r2SCAN meta-GGA predicts that orthorhombic IrP₂ in Fdd2 has a density of 9.20 g/cm³, an energy above competing phases of 12 meV/atom and a cohesive energy of 5.45 eV/atom. In experiments on IrP2 (arsenopyrite, P21/c), the density is 9.25 g/cm³ (298 K).
HSE06 hybrid DFT gives monoclinic ordered PrTa₀.₅Nb₀.₅O₄ in C2 (remark: 4f levels left out) a theoretical band gap of 5.42 eV.
r2SCAN meta-GGA gives Co2PdTe4 in Fd-3m a net moment of 0.00 μB per atom.
r²SCAN+U gives trigonal CuBe₂AlO₄ in P-3m1 (temperature: 300) a lattice thermal conductivity along c at 300 K by the Boltzmann equation in r2SCAN+U of 54.95 W/(m K).
r²SCANh predicts that trigonal LaNb₇O₁₉ in P321 has a static permittivity of 71.0.
r²SCAN, from the optical spectrum gives Ag8BrCl in P4/nmm a plasma energy of the free electrons of 4.34 eV.
r²SCAN+U predicts that corundum-type Co₄Nb₂O₉ has an energy of formation of -2.09 eV per atom.
HSE06 hybrid DFT gives BaSnGe in Pnma a theoretical band gap of 0.56 eV.
r²SCANh predicts that orthorhombic NdTiTaO₆ in Pna2₁ has a density of 7.10 g/cm³ and an energy above competing phases of -17 meV/atom.
r2SCAN meta-GGA predicts that the (110) surface of FeAsP in Pmn21 (no spin) has a work function of 4.97 eV.
r2SCAN meta-GGA gives cubic Zr₂C in Fd-3m an energy of formation of -0.74 eV per atom.
r2SCAN meta-GGA predicts that the (2-1-13) surface of Ca6Ta7N14 in R-3 has a work function of 2.59 eV.